DFT results

crystal, symmetry, functional, remark, energy of mixing from HgTe and HgS in the F-43m structure [meV/atom]
Hg4TeS3, "P-43m, cubic", HSE06, doubtful: it includes the strain energy of another functional's geometry, 29.16